DFT results

| crystal | space group | theory | result |
|---|---|---|---|
| V2SnBr6 | C2/m, no. 12 | r2SCAN+U+rVV10 | valence band DOS mass 3.2 m₀; NV (300 K) 1.4e+20 cm⁻³; energy separation to the next valence band of the same spin 0.34 eV |
| C12H12EuNaO12 | C222_1, no. 20 | r2SCAN+rVV10 | valence band DOS mass 5.7 m₀; NV (300 K) 3.4e+20 cm⁻³; energy separation to the next valence band of the same spin 0.16 eV; energy spacing ΔE between the α- and β-spin valence-band tops 0.00 eV |
| CuC3NH4I | P-1, no. 2 | r2SCAN+rVV10 | valence band DOS mass 4.1 m₀; NV (300 K) 2.1e+20 cm⁻³; splitting of the top two valence bands 0.17 eV |
| PbSe3 | P2_1/m, no. 11 | r2SCAN+rVV10 | valence band DOS mass 1.2 m₀; NV (300 K) 3.3e+19 cm⁻³; splitting of the top two valence bands 0.41 eV |
| Np(HPO3)2 | C2/m | r2SCAN+rVV10 | valence band DOS mass 13 m₀; NV (300 K) 1.2e+21 cm⁻³; energy separation to the next valence band of the same spin 0.08 eV |
| YTeBr | Pmmn, no. 59 | r2SCAN+rVV10 | valence band DOS mass 1.0 m₀; NV (300 K) 2.6e+19 cm⁻³; splitting of the top two valence bands 0.48 eV |
| Er(OH)2Br | P21/m | r2SCAN+rVV10 | valence band DOS mass 2.6 m₀; NV (300 K) 1e+20 cm⁻³; splitting of the top two valence bands 0.02 eV |
| In2(C2O4)(SeO3)2·4H2O | P-1, no. 2 | r2SCAN+rVV10 | valence band DOS mass 4.1 m₀; NV (300 K) 2.1e+20 cm⁻³; splitting of the top two valence bands 0.31 eV |